F8MoV2 in No. 12
functional: r2SCAN+U
mean Bader charge (V): 1.91 e
mean Bader charge (Mo): 2.22 e
mean Bader charge (F): -0.76 e